[RPBE//r²SCAN+rVV10] fluorinated β-Ga2O3(010), with 11.6 F per nm², reaction Ga* + pyridine(g) → Ga(py)* (py = pyridine) at a top Ga atom (originally bonded to 3 F and 2 O), 1.37 nm² cell (remark: not checked against measurements; the surface is metastable, as it has a lower form): energy of reaction for ligand uptake = -1.05 eV
[ωB97M-V//r²SCAN+rVV10] β-ZrF4(100), reaction Zr* + F* + H(Me2amd)(g) → Zr(Me2amd)* + HF(g) (Me2amd = N,N'-dimethylacetamidinate) at a top Zr atom (originally bonded to 6 F), 1.54 nm² cell (remark: not checked against measurements): energy of reaction for ligand uptake = -0.39 eV
[ωB97M-V//r²SCAN+rVV10] F-covered amorphous HfO2 (6.7 F atoms/nm²), reaction Hf* + F* + SiI4(g) → HfI* + SiFI3(g) at a top Hf atom (originally bonded to 5 F and 1 O), 1.19 nm² cell (remark: not checked against measurements; one patch of a glass that a learned potential made; the surface is metastable, as it has a lower form): energy of reaction for ligand uptake = -0.36 eV
[ωB97M-V//r²SCAN+rVV10] amorphous AlF3 model, reaction AlI* + F* + SiI4(g) → AlI2* + SiFI3(g) at a top Al atom (originally bonded to 5 F), 1.39 nm² cell (remark: not checked against measurements; one site of one small amorphous model): energy of reaction for ligand uptake = 0.05 eV
[ωB97M-V//r²SCAN+rVV10] HfF4 surface with (100) orientation, reaction Hf* + F* + H(Me2amd)(g) → Hf(Me2amd)* + HF(g) (Me2amd = N,N'-dimethylacetamidinate) at a top Hf atom (originally bonded to 6 F), 1.52 nm² cell (remark: not checked against measurements): energy of reaction for ligand uptake = -0.57 eV
[HSE06-D3(BJ)//r²SCAN+rVV10] α-Al2O3(0001) slab with a fluorinated surface holding 10.2 F per nm², reaction Al(hfac)* + F* + Hhfac(g) → Al(hfac)2* + HF(g) at a top Al atom (originally bonded to 3 F and 3 O), in a rebuilt form of the surface, 1.37 nm² cell (remark: not checked against measurements; a state may be metastable; the starting site has a lower form; the surface has many rebuilt forms, and lower ones may exist): energy of reaction for ligand uptake = 0.04 eV
[rev-vdW-DF2//r²SCAN+rVV10] HfF4(100), reaction HfCl3* + F* + SiCl4(g) → HfCl4* + SiFCl3(g) at a top Hf atom (originally bonded to 6 F), 1.52 nm² cell (remark: not checked against measurements; a state may be metastable): energy of reaction for ligand uptake = 0.30 eV